Calculated properties

r2SCAN+rVV10 run on triclinic C8H10N4NiO6S2 [P-1] finished: Ni atomic magnetic moment μ(Ni) = 1.62 μB